First-principles data

| formula | space group | case | functional | remark | conduction-band effective mass [m_0] |
|---|---|---|---|---|---|
| SnC2N2O2 | No. 2 | - | r²SCAN+rVV10 | doubtful | 1.87 |
| BiNS2Cl6 | No. 71 | - | HSE06+D3 | - | 0.57 |
| PbPdHf | No. 216 | - | TASK | - | 0.53 |
| TaNbI6Br2 | C2 | +1.5% uniaxial strain along [010], other dimensions held | HSE06+D3 | - | 1.86 |
| Bi3SbS3 | No. 11 | - | r2SCAN | - | 0.16 |
| Ca4TiN4 | P-1 | -1% uniaxial strain along [001] | r2SCAN | - | 0.54 |
| C5H9NO6S | No. 2 | uniaxial [001] strain of +3% | LDA | - | 6.06 |
| GeH3Cl (chlorogermane) | No. 36 | - | LDA | - | 0.42 |
| GeP4S7 | No. 164 | - | LDA | - | 0.24 |
| NbSe2Cl2 | - | freestanding sheet, uniaxial ΔL/L_0 = -1% along the in-plane direction orthogonal to a shortest lattice vector | PBEsol | - | 1.45 |
| In2GaAl2N5 | I-4m2 | - | PBEsol | - | 0.15 |
| Ta2NiCl12 | No. 2 | uniaxial [100] strain of -3.6% | rVV10 | doubtful | 4.03 |
| WCl6 | R-3 | - | r²SCAN+D3(BJ) | doubtful | 1.12 |
| PtS2Cl6 | No. 2 | external pressure of 4 GPa | rev-vdW-DF2 | - | 0.59 |
| cubic Ba2BiTaO6 | Fm-3m | - | MVS | - | 0.87 |
| LuMg2SbO6 | No. 146 | - | HSE06 | - | 0.40 |
| BeHgSiSe4 | I-4 | - | MN15-L | - | 0.21 |
| Sn3ZrSSe7 | No. 156 | - | MVS | - | 0.53 |
| Cd2MgTe3 | No. 5 | shear strain of +4.5% between the [100] and [010] directions | HISS+SOC | - | 0.12 |
| Al4InAs4Sb | No. 160 | (0001) biaxial strain, ε = +0.5% | SCAN | - | 0.10 |
| monoclinic Cu2SiS3 | Cc | +3% biaxial strain in the (001) plane, other dimensions held | PBEsol | - | 0.18 |
| TlAg2AuS2 | C2/c | - | r2SCAN | - | 0.36 |
| InSeBr (indium selenide bromide) | No. 186 | - | rev-vdW-DF2 | - | 0.17 |
| In5Ga3S8 | P3m1 | - | PBEsol | - | 0.16 |